[r2SCAN] ScIrGa (#62): elastic shear modulus = 36 GPa, E = 101 GPa
[r2SCAN] La9Pt26B10 (#107): elastic shear modulus = 59 GPa, E = 159 GPa
[r2SCAN] InAl2P3 (#9): elastic shear modulus = 45 GPa, E = 115 GPa
[r²SCAN+rVV10] Li2HfCl6 (lithium hafnium chloride) (#162): elastic shear modulus = 21 GPa, E = 53 GPa
[r²SCAN+rVV10] NaGaOS (Cmc21): elastic shear modulus = 30 GPa, E = 75 GPa
[r²SCAN+rVV10] CsTa9Mo6N18 (#189): elastic shear modulus = 74 GPa, E = 193 GPa
[r2SCAN] Hf2Ni3Pd3 (#156): elastic shear modulus = 91 GPa, E = 237 GPa
[r2SCAN] Ta3C2 (P63mc): elastic shear modulus = 140 GPa, E = 360 GPa
[r2SCAN] Os4AlSi3 (Im-3m): elastic shear modulus = 134 GPa, E = 352 GPa
[r2SCAN] Ag4Hg4V3O12(AsO4) (Cmc21): elastic shear modulus = 14 GPa, E = 39 GPa
[r2SCAN] B2 PdAl (Pm-3m): elastic shear modulus = 60 GPa, E = 161 GPa
[r2SCAN] Ti2W7N10 (#139): elastic shear modulus = 226 GPa, E = 556 GPa
[r2SCAN] SnF2 (stannous fluoride) (#60): elastic shear modulus = 9 GPa, E = 24 GPa [observed: SnF2 (monoclinic, C2/c): shear modulus = 12.06 GPa (single crystal, 293 K, Hill average of single-crystal constants, ultrasonic pulse)]
[r2SCAN] Co4NiPt4 (#63): elastic shear modulus = 75 GPa, E = 199 GPa
[r2SCAN] SrAl2O4 (Fd-3m): elastic shear modulus = 33 GPa, E = 94 GPa
[r2SCAN] Ba2Ca3Si2N6 (#15): elastic shear modulus = 45 GPa, E = 117 GPa
[r2SCAN] Mg6Ta10C15 (#229): elastic shear modulus = 173 GPa, E = 416 GPa
[r²SCAN+rVV10] Cu2TiCl6 (#2): elastic shear modulus = 15 GPa, E = 38 GPa
[r²SCAN+rVV10] HoAlTeO6 (P312): elastic shear modulus = 91 GPa, E = 233 GPa
[r²SCAN+U] Mg2Ni3O8 (#12): elastic shear modulus = 63 GPa, E = 168 GPa
[r2SCAN] Hf4Ti2TlPbB10 (#156): elastic shear modulus = 120 GPa, E = 283 GPa
[r2SCAN] CdAu2O4 (#88): elastic shear modulus = 50 GPa, E = 132 GPa
[r²SCAN+rVV10] WMo2Te6 (#8): elastic shear modulus = 27 GPa, E = 66 GPa
[r2SCAN] Ag4TiSn3Te8 (#166): elastic shear modulus = 23 GPa, E = 61 GPa
[r²SCAN+rVV10] half-Heusler YPdSb: elastic shear modulus = 49 GPa, E = 127 GPa
[r2SCAN] La3RuPt2In3 (#174): elastic shear modulus = 29 GPa, E = 78 GPa
[r2SCAN] V2Ge2C (#194): elastic shear modulus = 90 GPa, E = 229 GPa
[r2SCAN] monoclinic barium disilicate: elastic shear modulus = 35 GPa, E = 86 GPa
[r2SCAN] MgRh2Ge2 (#164): elastic shear modulus = 25 GPa, E = 71 GPa
[r2SCAN] NiSn4 (#152): elastic shear modulus = 27 GPa, E = 72 GPa
[r2SCAN] Be2PoTe (#33): elastic shear modulus = 38 GPa, E = 93 GPa
[r²SCAN+rVV10] AgZnAlTe3 (#8): elastic shear modulus = 19 GPa, E = 51 GPa